With DFT (r2SCAN), we obtain for Ti12Al3Sb (Pmmm) a states at the Fermi level per eV per atom of its element (Ti 3d) of 1.03, a states at the Fermi level per eV per atom of its element (Al 3p) of 0.30, a states at the Fermi level per eV per atom of its element (Sb 5s) of 0.017 and a states at the Fermi level per eV per atom of its element (Sb 5p) of 0.11.

With DFT (r2SCAN), we obtain for Sn₅Ni₆Ca₃ (Immm) a resistivity times mean free path along worst axis of 28.3 ×10⁻¹⁶ Ω m².

With DFT (r2SCAN), we obtain for Sn₃Pd₄CaBa₂ (P4̄m2) a quadrupole coupling size (Ca) of 3.84 MHz and a highest NQR line (Ca) of 0.824 MHz.

With DFT (r2SCAN), we obtain for Au₇Ba₂Sb (P4̄m2) a volume of 24.8 Å³/atom.